Simulation summary

## initially bare Cu(110), then modified (added Br: 1.4 per nm²), recoil ejection of Br from the surface, kick along the outward normal to the Br atom, which has 2 Br-Cu bonds to the surface and is outermost, 0.72 nm² cell at 0 K
r2SCAN molecular dynamics results
remark: not checked against measurements
outward kinetic energy left to the Br once it has escaped (estimated after a recoil of 3.864 eV): 0.15 eV
outward kinetic energy left to the Br once it has escaped (estimated after a recoil of 5.115 eV): 1.48 eV